monoclinic PbSnZn4Ge2As8 [C2, #5] by r²SCAN -> Zn2SnGeAs4–Zn2PbGeAs4 mixing energy (I-4 endmembers as reference) 0.828 meV per atom